PW91 predicts that the (11-20) C3Ge4Si surface (P3m1) (5.0 Å thick) has a density of states within about 0.2 eV of the Fermi level of 0.268 states/eV per atom.

r2SCAN+D3(BJ) predicts that a (100) film of InGaAlAs3 (about 8 Å thick ({100} on the underlying tetragonal axes), with P for the outermost As) has an electron affinity of 4.1 eV.

PBE predicts that the (100) surface of CoNiB2 (C2/m) (7.2 Å film) has a work function of 5.0 eV.

PBEsol gives the (100) surface of Mg4ZnO5 (C2/m) (17.2 Å film) a theoretical band gap of 0.2 eV.

PBEsol predicts that the (1 1 0) rock-salt SSc surface (3.6 Å thick) has a density of states within about 0.2 eV of the Fermi level of 1.012 states/eV per atom.

r2SCAN gives α-Sr3P2O8 (R-3m) a lattice constant a of 5.394 Å and a lattice constant c of 19.82 Å. As measured, it has a = 5.39, c = 19.79 Å.

r2SCAN+D3(BJ) predicts that the (0001) GaP surface (R-3m) (6.3 Å thick) has an ionization potential of 4.7 eV. In experiments on GaP (F-43m), the ionisation energy is 6.01 eV.

PBE gives Ga3InO6 (Cm) a mean distance from Ga to its 4 nearest neighbours of 1.923 Å.

PBE gives the (10-10) surface of WN (P63/mmc) (7.3 Å film) a work function of 4.6 eV. As measured, WN (phase not stated) has a work function of 5 eV.

PBE+D3(BJ) predicts that BCsNa2O3 (Pmmn) has a theoretical band gap of 3.3 eV.

LDA predicts that a sheet of CdCl2 (R-3m) (4-layer slab) has a cleavage energy of 0.2 J/m².

PET-OMAD-S (machine-learned potential) gives the (1 1 0) HgSr surface (Pm-3m) (11.4 Å thick) a surface energy of 0.4 J/m².

r2SCAN gives the neutral N self-interstitial (N(i)) in NNbTa (P31m) (27-atom host supercell) a density of states within about 0.4 eV of the Fermi level of 0.418 states/eV per atom.

PET-OMAD-S (machine-learned potential) gives the (0 1 0) C2Hf3N3SiZr3 surface (Cm) (10.0 Å thick) a surface energy of 3.2 J/m².

rev-vdW-DF2 predicts that a substitutional B impurity at the Si site (BSi) (site 2 of 9) in GeSi3 (Cm) (doped with 5.56% boron) has a theoretical widest gap near the Fermi level of 0.328 eV and a theoretical gap between filled and empty levels of 0.000 eV.

PBEsol predicts that the (1 1 0) CrN2Ti surface (P4/mmm) (4.2 Å thick) has a surface energy of 1.4 J/m².

PBE gives the (1 1 0) BiHfPd surface (I4mm) (7.2 Å thick) a density of states within about 0.2 eV of the Fermi level of 0.973 states/eV per atom.

r2SCAN predicts that a substitutional Mn impurity at the Li site (MnLi) (site 1 of 2) in β-Li3O4P (doped with 16.7% manganese) (remark: doubtful: the cells may differ in a second way, such as a distortion that only some of them made, so their differences needn't come from the stated change) has a theoretical widest gap near the Fermi level of 1.413 eV and a theoretical gap between filled and empty levels of 1.187 eV. Experiment gives undoped Li3O4P (γ, Pnma) a band gap of 8.0 eV (single crystal).

PBEsol predicts that the (11-20) CdHgTe2 surface (P3m1) (9.2 Å thick) has an ionization potential of 5.2 eV.

LDA predicts that a substitutional Zn impurity at the Ga site (ZnGa) (site 1 of 4) in Ga4SSeTe2 (P3m1) (1 in every 16 substituted) (remark: doubtful: the moment doesn't fit the electron count, so bands are partly filled on this k-mesh) has a theoretical gap between filled and empty levels of 0.000 eV.

HSE06@PBE predicts that the (11-20) AsIZn2 surface (P3m1) (6.2 Å thick) has an ionization potential of 5.8 eV.

PBE gives the (1 1 0) AlGaTi2 surface (Pmmm) (6.9 Å thick) a work function of 4.3 eV.

PBE gives the (1 0 1) φ-AgIn2 surface (13.4 Å thick) a mean distance to the nearest neighbour of 2.923 Å, a distance between the film's outermost nuclei of 11.97 Å and a shortest distance between two atoms of 2.840 Å.

PBE gives a neutral N interstitial in Ti3TaAl8 (Cm) (24-atom cell, from the pure elements) (remark: doubtful: it includes the strain energy of another functional's geometry) a formation energy of -0.9 eV.